First-principles data

Calculations on wurtzite-structure ZnO with 33.3% of its cation sites occupied by Ca (cell relaxed to zero stress, single Zn32Ca16O48 SQS, lowest-energy polarization inversion path found with no imposed uniformity, 48 f.u.) with r2SCAN (remark: not checked against measurements) yield an energy barrier for polarization reversal of 34.4 meV per formula unit.

With r²SCAN+rVV10, we obtain for AsH3 adsorbed on amorphous Si3N4 with 4.3 NH2 and 4.3 NH per nm² (coverage 0.86 × 10¹⁴ cm⁻², molecular state) (remark: one small patch, and a learned potential made the glass; the surface is metastable, as it has a lower form) a d_min(As_ads···N_surf), nonbonded of 3.07 Å and a largest Δr(As–H) upon adsorption of 0.019 Å.

Calculations on bond scission in CH2OH* giving CH2* and OH* on C49-TiSi2(021) terminated by Si atoms (lattice constants a < c < b) with r²SCAN+rVV10//rev-vdW-DF2 (remark: the same calculation in rev-vdW-DF2 missed its lab check; the surface itself rearranges) yield an activation energy from the adsorbed reactant of 0.94 eV.

With r2SCAN, we obtain for Si* on hcp Ru(11-20), one adsorbate per cell (lateral cell area of 80 Å²) a mean Ru-Si nearest-neighbour distance for bonds between added atoms and the substrate of 2.48 Å.

With transition-state theory on ωB97M-V//r²SCAN+rVV10, we obtain for the reaction Ge-H* + Hf(NMe2)4 → Ge-Hf(NMe2)3* + HNMe2 (Hf(NMe2)4 = tetrakis(dimethylamido)hafnium) on Si0.5Ge0.5(100)-(2×1) slab with one H adsorbed on each atom of the surface dimers (10 Pa gas pressure, 1.22 nm² cell) (remark: r2SCAN+rVV10 missed its lab check on sticking probabilities; one random arrangement of the alloy) an Arrhenius activation energy referenced to the adsorbed state at 250 °C of 0.55 eV, a decadic logarithm of the rate coefficient in s⁻¹ for reaction out of the adsorbed state at 250 °C of 7.3, a log10(k_−1/s⁻¹) for the reverse step at 250 °C of 7.6 and a log10 of the reaction probability at 250 °C of -4.8.

With PBEsol, we obtain for a CuInP2S6 monolayer (CuInP2S6-type) (ε_biaxial = -1%, optimized from a polar input structure, P along +z) (remark: the same calculation in r2SCAN+rVV10 missed its lab check) a height of the mobile cation above the layer's middle of 1.375 Å.

Calculations on a Mo interstitial defect in wurtzite aluminium nitride [P63mc] with r²SCAN with HSE06 band edges (remark: a lower state may be missing; a further charge may be stable) yield a lowest charge state that is stable of 0.00 e.

Calculations on a Cr adatom on Mo(110) with r²SCAN+rVV10 (remark: functionals disagree on its spin) yield a nearest-neighbor Mo distance at the saddle point of the minimum-barrier hop of 2.61 Å, an elevation above the unadsorbed surface's outermost atom at the activated state of the easiest hop of 2.15 Å, a Bader partial charge at the lowest-barrier hop's transition state of 0.30 e and an absolute Hirshfeld spin moment of the adatom at the saddle point of the easiest hop of 4.28 μB.